MgCe3Rb3Se8 (space group R-3m) by r²SCAN+rVV10 -> unsigned quadrupole coupling constant (QCC) of Mg 0.490 MHz, frequency of the uppermost Mg NQR line 0.147 MHz
TcAgTlCl6 (space group P-31c) by r²SCAN+rVV10 -> unsigned quadrupole coupling constant (QCC) of Tc 0.462 MHz, frequency of the uppermost Tc NQR line 0.071 MHz, EFG Vzz (Cl) 14.3 ×10²¹ V/m², asymmetry parameter η of the Cl EFG tensor 0.38, unsigned quadrupole coupling constant (QCC) of Cl 28.2 MHz, frequency of the uppermost Cl NQR line 14.4 MHz
Ba3Cu2Zn2As4 (space group P-3m1) by r²SCAN+rVV10 -> unsigned quadrupole coupling constant (QCC) of Zn 0.252 MHz, frequency of the uppermost Zn NQR line 0.076 MHz
La2MgIrO6 (space group P21/c) by DFT (r2SCAN) -> unsigned quadrupole coupling constant (QCC) of Mg 2.55 MHz, frequency of the uppermost Mg NQR line 0.693 MHz
TiRh2Ag2S6 (space group C2/m) by DFT (r2SCAN) -> unsigned quadrupole coupling constant (QCC) of Ti 10.7 MHz, frequency of the uppermost Ti NQR line 2.26 MHz
Ni6CuS8 (space group R-3) by DFT (r2SCAN) -> unsigned quadrupole coupling constant (QCC) of Ni 20.9 MHz, frequency of the uppermost Ni NQR line 10.6 MHz
C11H15ClN2O3S (space group P-1) by r²SCAN+rVV10 -> unsigned quadrupole coupling constant (QCC) of Cl 66.4 MHz, frequency of the uppermost Cl NQR line 33.2 MHz
InScLa2 (space group P4/mmm) by DFT (r2SCAN) -> unsigned quadrupole coupling constant (QCC) of Sc 1.76 MHz, frequency of the uppermost Sc NQR line 0.377 MHz, EFG Vzz (In) -0.36 ×10²¹ V/m², asymmetry parameter η of the In EFG tensor 0.00, unsigned quadrupole coupling constant (QCC) of In 6.78 MHz, frequency of the uppermost In NQR line 1.13 MHz
BiN2F5 (space group Immm) by r²SCAN+rVV10 -> unsigned quadrupole coupling constant (QCC) of N 5.63 MHz, frequency of the uppermost N NQR line 4.24 MHz
CuPd3Ca2Ge4 (space group P-4m2) by DFT (r2SCAN) -> unsigned quadrupole coupling constant (QCC) of Cu 5.57 MHz, frequency of the uppermost Cu NQR line 2.78 MHz
NiInTiS3 (space group P21/m) by DFT (r2SCAN) -> unsigned quadrupole coupling constant (QCC) of In 62.6 MHz, frequency of the uppermost In NQR line 10.0 MHz, EFG Vzz (Ti) -2.72 ×10²¹ V/m², asymmetry parameter η of the Ti EFG tensor 0.32, unsigned quadrupole coupling constant (QCC) of Ti 16.3 MHz, frequency of the uppermost Ti NQR line 3.45 MHz
AlBa2Te3O12 (space group R-3m) by DFT (r2SCAN) -> unsigned quadrupole coupling constant (QCC) of Al 0.873 MHz, frequency of the uppermost Al NQR line 0.262 MHz, EFG Vzz (Te) -21.3 ×10²¹ V/m², asymmetry parameter η of the Te EFG tensor 0.12